Calculated properties

DD-PBE0 on HSE06 geometries gives Rh on Mg's site in MgO (Fm-3m) (charge +2, spin 1/2, about D4h symmetry, nucleus: Mg with 6 O at 2.05 to 2.15 Å, 3.03 Å from the atom with the most spin, mean of 4 alike) a ²⁵Mg quadrupolar coupling constant C_Q of -2.75 MHz and a net spin within the atom's Voronoi cell of 0.002 electrons.

RPBE predicts that O diffusion along the coincidence interface of Ir(111) with bcc Ta(110) (matched at 6:5 surface cells, rotated by 19.5°, Ta strained by 0.8% and -1.3%) (remark: the same calculation in r2SCAN missed its lab check; an idealized interface; metastable, as the host can rebuild around the defect; the defect probably lies lower away from the interface) has an E_segr vs the solute in its ground-state site in bulk Ir (<0 = bound) of -2.74 eV.

hybrid DFT (HSE06) gives S incorporated on the Si sublattice (S_Si) in zincblende Si0.5Ge0.5 (an ordered alloy, charge +1, spin 1/2, about Td symmetry, nucleus: Si with 4 Ge at 2.40 to 2.41 Å, 5.97 Å from the atom with the most spin, mean of 12 alike) (remark: the isotropic part lacks core polarization) a ²⁹Si isotropic hyperfine coupling constant of -13.1 MHz and a ²⁹Si dipolar hyperfine coupling T (A∥ = a_iso + 2T) of -0.62 MHz.

RPBE on rescaled r2SCAN geometries gives a free-standing 0.43 nm thick (10-11) film of NbSi2 (P6222) (11 atomic layers, both faces Si-terminated and cut 0.67 Å above the next Si layer) (remark: the relaxation wasn't fully converged; functionals differ widely on its moments) a maximum magnetic moment per atomic site of 0.44 μ_B, a lowest signed atom-resolved magnetic moment (positive along the largest moment) of -0.01 μ_B and a summed site magnetic moments Σm_i per 11-atom cell of 0.60 μ_B.

rev-vdW-DF2 gives outward migration of fluorine at the Si/Ti-terminated (0001) surface of Ti5Si3 (2.1 F atoms/nm², from its most stable site up to 2.15 Å deep to that on the surface) (remark: not checked against measurements; not fully relaxed) an effective barrier for the overall process, ZPE not included of 0.53 eV, a ZPE correction to E_a of 0 eV and a frequency factor at 300 °C of 3e+12 s⁻¹.

rev-vdW-DF2 gives the decomposition of surface-bound SiCl3OCH3 to surface-bound SiCl2OCH3 and Cl on Si-terminated ZrSi2(021) (c < a < b) (remark: the saddle is mainly another motion than the bond's breaking) a stretched Si-Cl bond length in the TS geometry (bond breaking) of 2.11 Å, a magnitude of the TS imaginary frequency with the slab atoms held fixed of 61 1/cm, a net QTAIM charge on the adsorbate in the transition state of -0.24 e and a zero-point energy correction to the forward activation energy of -0.01 eV.

PBE0-D3(BJ) on r2SCAN+rVV10 geometries predicts that the reaction C=C + HBr → C(Br)-CH of one molecule with one C=C bond in a-C:H with 36 at.% H (modeled as C96H54) (at one 1.37 Å bond picked for a low product, with the attacked C bonded to 1 H and 2 C, and the double bond's other C to 3 C at angles of 108° and 127° to the bond) (remark: the glass is a bond-switching model; the highest of 2 saddles) has a computed Γ-point band gap of the cell at the transition state of 3.43 eV.

LAK on r2SCAN geometries predicts that an O atom (bonded to 4 In at 2.18 to 2.24 Å) in amorphous oxide with a metal composition of In:Ga:Zn = 10:1:1 (defect-free, quenched sample 7) (remark: such values missed their lab check; a learned potential made the glass) has a nuclear quadrupole coupling constant C_Q of ¹⁷O of -3.44 MHz.

ωB97M-V//r2SCAN+rVV10 gives the reaction Ti* + 4 F* + 4 HCOOH(g) → Ti vacancy + Ti(HCOO)4(g) + 4 HF(g) at a top Ti atom (originally bonded to 4 O and 2 F) on anatase TiO2(101) after fluorination to 10.3 F nm⁻² (1.16 nm² cell) (remark: r2SCAN+rVV10 missed its lab check on which materials etch) a total reaction energy per atom removed of 5.21 eV.

HSE06 ΔSCF on r2SCAN geometries gives the Mg–C complex (Mg_Hf–C_O) in monoclinic HfO2 (No. 14) (charge -2, on the O site with 3 Hf at 2.04 to 2.14 Å, atom: Mg with 6 O at 2.02 to 2.30 Å, part of the defect) (remark: such values missed their lab check, which had only other elements; the frozen core may make Mg's shifts 10 to 20% too large) a Mg 2p XPS chemical shift vs. Mg on the Hf site (q = -2) of 0.19 eV.

r2SCAN with semicore states gives a Ga atom (bonded to 5 O at 1.85 to 1.98 Å) in amorphous oxide with a metal composition of In:Ga:Zn = 1:3:2 (defect-free, quenched sample 8) (remark: such values missed their lab check; a learned potential made the glass) a quadrupole interaction constant C_Q of the ⁷¹Ga nucleus of 6.4 MHz.

PBEsol on HSE06 geometries predicts that the B–B complex (B_Si–B_C) in 3C-SiC (3C polytype, charge -1, spin 1/2, about C3v symmetry, nucleus: Si with 4 C at 1.89 to 1.90 Å, 4.66 Å from the atom with the most spin, mean of 3 alike) (remark: the isotropic part lacks core polarization) has a ²⁹Si isotropic hyperfine coupling constant of -24.6 MHz and a ²⁹Si dipolar hyperfine coupling T (A∥ = a_iso + 2T) of -3.69 MHz.

optB88-vdW//rev-vdW-DF2 gives OC(O)CC(O)O* dissociation to OC(O)CCO* + O* at the (100) surface of iridium (remark: the same calculation in rev-vdW-DF2 missed its lab check; the saddle has no imaginary mode on a rigid slab) an activation energy from the adsorbed reactant of 0.73 eV.

B2GP-PLYP-D3(BJ)//ωB97X-D3(BJ) gives the gas-phase dissociation MgCp(OtBu) → MgCp + OtBu (remark: not checked against measurements) a D_0 of 4.22 eV.

optB88-vdW on rev-vdW-DF2 geometries predicts that an ordered monolayer of the sulfonic acid C12H26O3S (R-SO3H → RSO3* + ½ H2, R = dodecyl) on clean RuAl(110) surface (3.19 molecules per nm², 2 per cell) (remark: this kind of calculation missed its lab check; r2SCAN+rVV10's magnetism here may be an artefact; such changes were mostly too negative; noisy by about 0.05 eV) has a work-function modification Δϕ due to the coating of -0.83 eV.

DFT (r2SCAN) predicts that Os on C's site in NbC (Fm-3m) (remark: not checked against measurements) has a solution energy of Os relative to bulk Os and diamond of 6.10 eV.

one-shot HSE06 on r2SCAN+rVV10 orbitals and geometries gives an unsupported (011) nanosheet comprising 8 cationic layers of orthorhombic Pbcn-ZrO2 (indexed on a 5.0 × 5.6 × 5.2 Å cell, with 3 H2O taken up on each face per 38 Å² cell) (remark: not checked against measurements; the Pbcn crystal isn't quite a minimum; the bare film is only metastable; sensitive to the arrangement of H) an ionization potential change ΔI compared with the bare slab (bulk valence band top to vacuum level, both faces averaged) of 0.24 eV.

RPBE on PBEsol geometries predicts that Zr replacing Ta at a ⟨100⟩ dislocation of edge character in Ta (No. 229) (Burgers vector ⟨100⟩, line along ⟨011⟩, glide plane (011), one defect per 9.3 Å of line) (remark: the same calculation in r2SCAN missed its lab check) has a dislocation binding energy E_b (E_b > 0 means attraction) of 1.19 eV.

PBEsol on HSE06 geometries gives the N–N complex (N_O–N_O) in tetragonal rutile SnO2 (charge -1, spin 1/2, about Cs symmetry, nucleus: Sn with 5 O at 2.04 to 2.09 Å and 1 N at 2.10 Å, 2.1 Å from the atom with the most spin) (remark: the isotropic part lacks core polarization) a Fermi contact term of the ¹¹⁹Sn hyperfine interaction of 272 MHz and a ¹¹⁹Sn dipolar hyperfine coupling T (A∥ = a_iso + 2T) of 6.14 MHz.

CCSD(T)//ωB97X-D3(BJ) gives the metathesis reaction TiHBr3 + AlH3 → TiH2Br2 + AlH2Br in the gas phase (remark: not checked against measurements) a heat of reaction ΔH at 298 K of 44.4 kJ/mol.

ωB97M-V//ωB97X-D3(BJ) predicts that the gas-phase dissociation SiCpH2⁻ → SiCpH + H⁻ (remark: not checked against measurements) has a fragmentation energy at 0 K of 2.95 eV.

PBEsol ΔSCF on r2SCAN+rVV10 geometries predicts that a surface Co atom (bonded to 9 Co, and to Cl and W of the adsorbate; level with the adsorbate-free surface's top heavy atom; one of 3 alike) beside the adsorbed product of the step WCl5 → WCl4* + Cl* on uncovered (0001) face of cobalt (coverage 1.19 per nm²) (remark: its lab check passed, but had no case like this; the program warned about the relaxation's electronic state; the product may have lower forms; about the mean of a spin-split line) has a Co 2p3/2 core-level shift with respect to the substrate line of -0.12 eV.

rev-vdW-DF2 gives the band of the antisymmetric Si-N stretch of NH bonded to two Si (3 modes per cell) at the reacting site before the step N-H* + HfI4 → N-HfI3* + HI on β-Si3N4(0001) with surface densities of 6.0 nm⁻² for NH2 and 6.0 nm⁻² for NH (1.5 nm² cell) an avg. bond length (stretching bonds) of 1.718 Å.

DFT (r2SCAN) predicts that a Zn atom (bonded to 4 O; 2.91 Å from the defect) at interstitial H (charge +1; as a hydroxyl; nearest metals Zn at 2.5 Å, In at 2.6 Å, Zn at 2.7 Å, Ga at 2.9 Å and Zn at 2.9 Å) in amorphous oxide with a metal composition of In:Ga:Zn = 2:1:1 (remark: such values missed their lab check; a learned potential made the glass; includes a lasting rearrangement of the glass) has a nuclear quadrupole coupling constant C_Q of ⁶⁷Zn of -20.3 MHz and an asymmetry η_Q of the quadrupole coupling tensor of 0.52.

harmonic transition-state theory on rev-vdW-DF2 predicts that SiHCl3(ads) → SiHCl2(ads) + Cl(ads) on Si-terminated CoSi2(111), CH2CHCH2-precovered at 6.3 nm⁻² (1.12 nm² cell) (remark: this method missed its lab check on clean surfaces' barriers; the surface itself rearranges; the layer rearranges into a higher form than its reference, and a lower one may exist; an adsorbed state may be short-lived; the search may have missed a lower arrangement of the layer; the barrier may be too low, as DFT didn't follow the whole path) has a log10 of the reverse reaction rate per site in s⁻¹ at unit coverages and 300 °C of -6.0.

DD-RSH-CAM gives Sn incorporated on the Se sublattice (Sn_Se) in ordered Mg0.125Zn0.875Se (No. 216) (an ordered alloy, on the 16e site with 4 Zn neighbours at a mean 2.47 Å) a shortest Sn–Se separation, defect charge +4 of 2.74 Å, a distance of the Sn atom from the lattice site, charge +4 of 1.74 Å, a shortest Sn–Zn separation, defect charge +1 of 2.79 Å, a distance of the Sn atom from the lattice site, charge +1 of 0.01 Å, a shortest Sn–Zn separation, defect charge 0 of 2.56 Å and a distance of the Sn atom from the lattice site, charge 0 of 0.09 Å.

DD-PBE0 on HSE06 geometries gives Cu incorporated on the Y sublattice (Cu_Y) in cubic Y2O3 (charge 0, spin 1, on the Y site with 6 O at a mean 2.28 Å, about S6 symmetry, nucleus: Y with 6 O at 2.25 to 2.32 Å, 3.44 Å from the atom with the most spin, mean of 6 alike) a net spin within the atom's Voronoi cell of -0.002 electrons.

DFT (r2SCAN) gives an isolated 2.91 nm thick (10-10) slab of Al3Cu2 (No. 164) (25 atomic layers, both faces Al-terminated) a N(E_F) of 0.259 states/(eV atom).

r2SCAN+rVV10 gives a loss peak (mostly the antisymmetric Si-O stretch of O bonded to two Si) in the infrared difference spectrum (after less before, reacting groups only, field normal to the surface, 20 cm-1 line width) of the step O-SiMe3* + SiH2Cl2 → O-SiH2Cl* + SiMe3Cl (earlier: SiMe3(NMe2) binds at O-H and loses NMe2 as HNMe2) on α-cristobalite SiO2(101) with 4.9 single silanols per nm² (1.6 nm² cell) (remark: not checked against measurements; the product may have lower forms) an I_IR lost per cell (one line of equal height) of 310 km/mol.

ωB97M-V/SMD//B3LYP-D4 gives the transition state in the aqueous oxidation of the Si-H bond of SiH2(SiH3)-H (a cluster model of silicon) by H2O2 with HCl (3 further explicit waters, etchant at 1 mol/L, its parts already together, one-step oxidation; at this point: Si-O forms, H-O forms, Si-H breaks, O-O breaks and H transfer) (remark: probably too high, as this functional overestimates saddles with a long O-O bond) a Wiberg bond index (WBI) for the Si-H bond to the departing group of 0.65, an IAO charge on the central Si atom of 0.46 e, a leaving-hydrogen IAO charge of -0.03 e and a forming-bond Si–O Wiberg index of 0.12.

r2SCAN with semicore states predicts that an In atom (bonded to 5 O at 2.05 to 2.19 Å) in amorphous In-Ga-Zn oxide (In:Ga:Zn = 1:4:1) (defect-free, quenched sample 8) (remark: such values missed their lab check, which had only other elements; a learned potential made the glass) has an indium-115 quadrupolar coupling C_Q of 227 MHz.

ωB97X-D3(BJ) predicts that the formation of RhH(Me-amd)(SH)(CO)2 from Rh(Me-amd)(CO)2 and H2S by gas-phase oxidative addition (Me-amd: N,N'-dimethylacetamidinate) (remark: a species has a lower, rearranged form) has a ΔS_rxn at 298 K and 1 bar of -153.7 J/(mol K) and a ZPE contribution to the enthalpy of reaction of 8.7 kJ/mol.